Computed values

Formula, Symmetry, Functional, Result
IrPt, Cmmm, revTPSS, ΔEf 0.23 eV/atom
Li₇Ag₂N₃, R3̄m, PBE, stiffness matrix element C13 21.79 GPa; stiffness matrix element C33 220.9 GPa; stiffness matrix element C44 23.22 GPa